SOGGA run on CuSO4, Cl substituting for O (1-fold site) in a sheet, 1 in 16 (remark: not the ground state) finished: net μ_spin per cell = 3 μ_B, maximum site-projected spin moment = 0.533 μ_B
DFT (LDA) run on tetragonal Cs2MoOCl5(100) surface [I4mm], thickness t = 14.3 Å finished: net magnetic moment μ = 0.11 Bohr magnetons per atom
DFT (LDA) run on orthorhombic Mg3ZrPt2 [Pmc21], neutral Mg-on-Pt antisite defect (Mg_Pt) (next to 5 Mg and 4 Zr), 24 atoms/cell finished: electronic DOS in a window of about ±0.4 eV centered on the Fermi energy = 0.537 states/eV per atom
DFT (LDA) run on hexagonal tantalum diboride, Te atom occupying a B lattice site (Te_B), 1 out of 16 finished: electronic DOS in a window of about ±0.4 eV centered on the Fermi energy = 0.335 states/eV per atom
hybrid DFT (HSE06) run on triclinic Ca4Ir4SO13 [P1], closely spaced impurity pair (remark: doubtful: it includes the strain energy of another functional's geometry) finished: pairwise interaction energy ΔE_int (positive = repulsive) = -0.512 eV
hybrid DFT (HSE06) run on orthorhombic InGa2AsSb2(010) surface [Imm2], thickness t = 12.9 Å finished: VBM depth below vacuum = 5.02 eV
hybrid DFT (HSE06) run on monoclinic yttrium zirconate(010) surface [C2/m], thickness t = 4.7 Å finished: theoretical VBM–CBM gap = 4.58 eV
DFT (r2SCAN) run on CaTaPd6 [P4/mmm], neutral Ta vacancy, 32-atom cell finished: mean outward displacement of first-shell atoms from the defect site = -0.001 Å, largest displacement of a host atom = 0.068 Å